Calculated properties

monoclinic LiBO₂, (010) surface plane, t_film = 10.9 Å | PET-OMat-S (machine-learned potential) | surface energy: 0.6 J/m²
Heusler Ni₂MnIn, (110) surface plane, t_film = 8.6 Å | GGA-PBE | surface energy: 1.3 J/m²
tetragonal FeCo₂Ni [#119], (100) surface plane, t_film = 3.5 Å | WC (remark: doubtful: it includes the strain energy of another functional's geometry) | surface energy: 3.2 J/m²
AlB2-type VB₂, (112̄0) surface plane, t_film = 9.0 Å | GGA-PBEsol (remark: doubtful: it includes the strain energy of another functional's geometry) | surface energy: 3.5 J/m²
alpha-Ga, (010) surface plane, t_film = 3.9 Å | DFT-LDA (remark: doubtful: it includes the strain energy of another functional's geometry) | surface energy: 0.8 J/m² [observed: Ga (Cmce): mean surface energy 0.77 J/m² (293 K)]
cubic CuAl₃ [#221], (111) surface plane, t_film = 6.7 Å | GGA-PBE (remark: doubtful: it includes the strain energy of another functional's geometry) | surface energy: 0.7 J/m²
monoclinic ordered Ta₀.₅Nb₀.₅C [#12], (100) surface plane, t_film = 9.0 Å | PET-MAD-S 1.6 (machine-learned potential) | surface energy: 1.5 J/m²
tetragonal KNi₂S₂ [#139], (101) surface plane, t_film = 7.3 Å | r²SCAN (remark: doubtful: it includes the strain energy of another functional's geometry) | surface energy: 0.4 J/m²
hexagonal ordered Hf₀.₅Zr₀.₅ [#187], (112̄0) surface plane, t_film = 9.5 Å | GGA-PBE (remark: doubtful: it includes the strain energy of another functional's geometry) | surface energy: 1.7 J/m²
rhombohedral PbSnO₂ [#160], (112̄0) surface plane, t_film = 5.7 Å | GGA-PBEsol (remark: doubtful: it includes the strain energy of another functional's geometry) | surface energy: 0.2 J/m²
orthorhombic CoNi₂Si₆ [#71], (100) surface plane, t_film = 7.6 Å | DFT-LDA (remark: doubtful: it includes the strain energy of another functional's geometry) | surface energy: 1.8 J/m²
θ-Al2O3 [C2/m], (100) surface, 11.6 Å film | SevenNet-l3i5 (machine-learned potential) | surface energy: 0.6 J/m² [observed: Al2O3 (phase not stated): mean surface energy 0.905 J/m² (face)]